Calculated properties

Crystal, Symmetry, lab value, Functional, Density [g/cm3], Mean nearest-neighbour (NN) spacing [Å], Lattice parameter a [Å], Average distance from the Fe site to its 8 nearest neighbors [Å]
bcc iron, "Im-3m, No. 229", "density = 7800 kg/m³, or 7.8 g/cm³ (purified), a = 2.86 Å (bcc, 298 K)", GGA-PBEsol, 8.452, 2.425, 2.800, 2.425